First-principles data

Sr2RhAl (R3m)
functional: AM05
remark: doubtful: it includes the strain energy of another functional's geometry
E_form: -0.35 eV/atom

Ca2FePbO6 (I4/m)
functional: vdW-DF-cx
remark: not the ground state; doubtful: it includes the strain energy of another functional's geometry
E_form: -2.01 eV/atom

NbPtSe2Te2 (P-3m1)
functional: HSE06
remark: doubtful: it includes the strain energy of another functional's geometry
E_form: -0.50 eV/atom

lithium orthothiostannate (Li4SnS4) (I-42m)
functional: PET-OMAD-S (machine-learned potential)
E_form: -0.97 eV/atom

Pb4N2HBr (R-3m)
functional: PBEsol
E_form: 0.21 eV/atom

LiZn2SbSe4 (I-42m)
functional: r²SCAN
E_form: -0.67 eV/atom

Au2AgSb (P4/mmm)
functional: BLYP
E_form: 0.07 eV/atom

Fe3N2 (I4/mmm)
functional: RPA@PBEsol
remark: doubtful: it includes the strain energy of another functional's geometry
E_form: 0.15 eV/atom

MgLa2O4 (Cmce)
functional: MACE-MPA-0 (machine-learned potential)
E_form: -3.33 eV/atom

IrPdSi2 (Pmc21)
functional: PBEsol
E_form: -0.72 eV/atom

CdRhH6 (R-3)
functional: SevenNet-0 (machine-learned potential)
remark: doubtful: it relaxed to a cell whose proportions differ from the given one's by over 8%
E_form: 0.09 eV/atom

PdAu3Sb6 (P3m1)
functional: rVV10
remark: doubtful: it includes the strain energy of another functional's geometry
E_form: 0.02 eV/atom

Ba8Cu3Au3Zn2 (Fmm2), Fmm2-type order, 25% pairs of dissimilar atoms
functional: r²SCAN
E_form: -0.33 eV/atom

AgAu4SbSn2 (Pmm2)
functional: PBEsol
E_form: 0.01 eV/atom

CsTlIn2Cl4 (P2/m)
functional: PBEsol
E_form: -1.10 eV/atom

Cu2Sn2PBi3 (C2)
functional: PET-MAD-S 1.6 (machine-learned potential)
E_form: 0.13 eV/atom